Calculated properties

RPBE on rescaled r²SCAN geometries gives the W-H pair (W on Ru's site and interstitial H) in Ru (space group P63/mmc) (96-site supercell, 3.57 Å apart, sharing 2 host neighbours, H beside 6 Ru) (remark: not checked against measurements) a binding energy E_b (positive values indicate an attractive interaction) of 0.017 eV.
PBEsol on rescaled r²SCAN geometries gives a pair of substitutional Ru and S atoms on the Mo sublattice of molybdenum (Mo) (space group Im-3m) (separated by 3.27 Å, their lattice sites by 3.15 Å, 4 host atoms adjacent to both, 108-site supercell) (remark: the same calculation in r2SCAN missed its lab check on indium's pairs in Cu and Ag) a binding energy E_b (positive values indicate an attractive interaction) of 0.338 eV.